First-principles data

When a surface N atom (bonded to 3 Ga, and to Al of the adsorbate; 0.1 Å above the adsorbate-free surface's top heavy atom) beside intact adsorbed AlMe2(OiPr) on clean GaN(10-10) surface (surface coverage 1.01 nm⁻²) is calculated with r²SCAN ΔSCF on r²SCAN+rVV10 geometries (remark: its lab check passed, but had no case like this; at best metastable, as a reacted form is lower), the N 1s BE (vs. E<sub>vac</sub> of the adsorbate-free surface, one-point calibration to experiment) is 401.91 eV, the E<sub>B</sub>(N 1s) − E<sub>B</sub>(substrate N 1s) is 0.12 eV, the initial-state component of the N 1s binding energy shift with respect to the substrate line is -0.06 eV and the screening component of the substrate-referenced nitrogen 1s binding-energy shift is 0.18 eV. When an N atom (in C2H7GaN; bonded to 2 H and Ga; accepting an H bond from O) of the adsorbed product of the step O-GaEt2* + NH3 → O-GaEt(NH2)* + C2H6 (earlier: GaEt3 binds at O-H and loses Et as C2H6) on α-cristobalite SiO2(101) with 4.9 single silanols per nm² (coverage 0.61 per nm²) is calculated with PBEsol ΔSCF on r²SCAN+rVV10 geometries (remark: its lab check passed, but had no case like this; the product may have lower forms), the N 1s BE (vs. E<sub>vac</sub> of the adsorbate-free surface, one-point calibration to experiment) is 404.42 eV. We ran RPBE ΔSCF on r²SCAN+rVV10 geometries on a surface N atom (bonded to 5 Ta, and to Si of the adsorbate; 0.6 Å below the adsorbate-free surface's top heavy atom) beside intact adsorbed SiH3(NiPr2) on clean c-TaN(100) with a distorted structure (surface coverage 0.65 nm⁻²) (remark: its lab check passed, but had no case like this; the thin slab distorts; the surface is metastable, as it has a lower form; the slab is probably too thin, so it may be 0.4 eV off; at best metastable, as a reacted form is lower) and found that its BE(N 1s) relative to the Fermi edge with single-line experimental calibration is 397.87 eV and its E<sub>B</sub>(N 1s) − E<sub>B</sub>(substrate N 1s) is -0.58 eV. When an N atom (in C12H29N3Ta; bonded to 2 C and Ta) of the adsorbed product of the step Ta(NtBu)(NEt2)3 → Ta(NtBu)(NEt2)2* + NEt2* on clean TiN(100) surface (surface coverage 0.86 nm⁻²) is calculated with PBEsol ΔSCF on r²SCAN+rVV10 geometries (remark: its lab check passed, but had no case like this; the product may have lower forms; the hole is probably overscreened in this small cell), the BE(N 1s) relative to the Fermi edge with single-line experimental calibration is 399.23 eV and the E<sub>B</sub>(N 1s) − E<sub>B</sub>(substrate N 1s) is 1.79 eV. We ran PBEsol ΔSCF on r²SCAN+rVV10 geometries on an N atom (in C4H13N2OSn; bonded to 2 C and Sn; accepting an H bond from O) of the adsorbed product of the step O-Sn(NMe2)3* + H2O → O-Sn(NMe2)2(OH)* + HNMe2 (earlier: Sn(NMe2)4 binds at O-H and loses NMe2 as HNMe2) on hydroxylated bixbyite In2O3(111), with 3.4 bridging OH per nm² (coverage 0.56 per nm²) (remark: its lab check passed, but had no case like this; the product may have lower forms) and found that its N 1s BE (vs. E<sub>vac</sub> of the adsorbate-free surface, one-point calibration to experiment) is 402.88 eV. We ran r²SCAN ΔSCF on r²SCAN+rVV10 geometries on an N atom (in C6H18N3Ti; bonded to 2 C and Ti, and to Si of the surface; one of 2 alike) of reacted Ti(NMe2)4 (split into C6H18N3Ti (on N and Si) and C2H6N (on Si)) on bare β-Si3N4(0001) (coverage 0.67 per nm²) (remark: its lab check passed, but had no case like this; the surface is metastable, as it has a lower form; other products may be lower) and found that its N 1s BE (vs. E<sub>vac</sub> of the adsorbate-free surface, one-point calibration to experiment) is 404.47 eV, its E<sub>B</sub>(N 1s) − E<sub>B</sub>(substrate N 1s) is 1.83 eV, its initial-state component of the N 1s binding energy shift with respect to the substrate line is 1.72 eV and its screening component of the substrate-referenced nitrogen 1s binding-energy shift is 0.11 eV.